First-principles data

The mean line of the regular O atoms 3 to 5.5 Å from the metal in the amorphous Al2O3 in a stack of amorphous Al2O3 between TaN(001) electrodes with 4.8 more O per nm² was studied in PBEsol on r2SCAN geometries (remark: one small model of the interface; the stack has a lower, rebuilt form), where its 1σ site-to-site variation in initial-state ΔBE(O 1s) equals 0.50 eV. Within RPBE + transition-state theory with r2SCAN vibrations, Al4Ca in I4/mmm (0.2 at.% excess Ca) (remark: the same calculation in r2SCAN missed its lab check on diffusion in compounds; a lower path may exist) is found to have an in-plane (basal) diffusion activation energy Q of Al at 300 °C (net atomic transport, not tracer) of 0.35 eV, a log10 D of Al (D in cm²/s, net transport, not tracer) at 100 °C, perpendicular to the c axis of -8.8, a log10 D of Al (D in cm²/s, net transport, not tracer) at 300 °C, perpendicular to the c axis of -7.2 and a log10 D of Al (D in cm²/s, net transport, not tracer) at 400 °C, perpendicular to the c axis of -6.7. Within r2SCAN+rVV10, a Ga dangling bond back-bonded to three N atoms near the interface of SiO2 on the polar faces of GaN (0.7 Å into the GaN from interface 1, the Ga face, (0001), of GaN against SiO2, total charge 0, reaction: Ga-H + H′2 → Ga-H′ + HH′) (remark: one path at one site in one model; an end point may not be fully relaxed; the path dips below its end; not checked against measurements) is found to have an E_final − [E(isolated neutral passivated site) + E(H2, gas)] of -0.05 eV. a V_O+2H complex in a-InZnO (In:Zn = 1:2) (sample size 7 (sites that can act as electron traps), Fermi level at EC) was studied in HSE (remark: a learned potential made the glass; not checked against measurements), where its fraction of sites for which q = +2 is the stable charge state equals 100 %.